Calculated properties

| Crystal | System | Functional | r(In–N_leaving) [angstrom] |
|---|---|---|---|
| reaction intermediate for cleavage of the In–N bond in InF2(H2O)-NHIn(OH)2(H2O) (InN cluster model) by HF in aqueous solution | 3 further explicit waters, etchant at 1 mol/L, a path on which the metal first binds the new group; at this point: with the bond whole and a new group other than water on the metal | B3LYP-D4/C-PCM | 2.194 |